Simulation summary

DFT-r2SCAN predicts that W2FePt (space group I4/mmm) has a computed band gap with SOC of 0.00 eV.
DFT-r2SCAN gives Sc5Pd6In (space group Immm) an average volume of scandium atoms by Bader partitioning of 10.7 Å^3, an average volume of palladium atoms by Bader partitioning of 23.4 Å^3 and an average volume of indium atoms by Bader partitioning of 19.4 Å^3.
DFT-r2SCAN gives Sr3P2O2S6 (space group P-3m1) an E_f of -1.81 eV per atom.
r2SCAN+U gives Sr7CaMn2Fe6O24 (space group Amm2) an orbital-resolved DOS at EF for Sr 4d (eV⁻¹ per Sr atom) of 0.004, an orbital-resolved DOS at EF for Ca 3d (eV⁻¹ per Ca atom) of 0.004, an orbital-resolved DOS at EF for Mn 3d (eV⁻¹ per Mn atom) of 0.072, an orbital-resolved DOS at EF for Fe 3d (eV⁻¹ per Fe atom) of 0.10 and an orbital-resolved DOS at EF for O 2p (eV⁻¹ per O atom) of 0.16.